First-principles data

the reaction Rh(CH2CHCHCH2)(Cp)* → Rh(cyclo[CCHCHCHCH])(CH2CHCHCH2)* + H* on Rh(211) precovered with 7.9 NH per nm², 1.78 nm² cell / RPBE//rev-vdW-DF2 (remark: it binds differently on the clean surface) / transition-state destabilization relative to the clean surface, both energies referenced to the gas (positive = less stable) 3.47 eV
reaction Ru(hfac)2(CO)2* → Ru(hfac)(CO)2* + hfac* on Ru(0001) precovered with 5.0 H per nm², 1.59 nm² cell, hfac: hexafluoroacetylacetonate / r²SCAN+rVV10//rev-vdW-DF2 (remark: the same calculation in rev-vdW-DF2 missed its lab check on clean surfaces' barriers; the search may have missed a lower arrangement of the layer; the clean surface was searched harder than the layer; DFT didn't follow the whole path; the clean surface's value is doubtful; it binds differently on the clean surface) / transition-state destabilization relative to the clean surface, both energies referenced to the gas (positive = less stable) -0.19 eV
the reaction Ir(CH2CHCHCH2)(Cp)* → Ir(Cp)* + CH2CHCHCH2* on Ir(111) precovered with 5.6 NH per nm², 1.61 nm² cell / r²SCAN+rVV10//rev-vdW-DF2 (remark: the same calculation in rev-vdW-DF2 missed its lab check on clean surfaces' barriers; the layer has a lower arrangement that the search missed; counts from the reactant's rearranged layer; the top may be too high, as its layer is in a higher form than the reactant's; the search may have missed a lower arrangement of the layer; DFT didn't follow the whole path; it binds differently on the clean surface; the clean surface's value is doubtful) / transition-state destabilization relative to the clean surface, both energies referenced to the gas (positive = less stable) 2.15 eV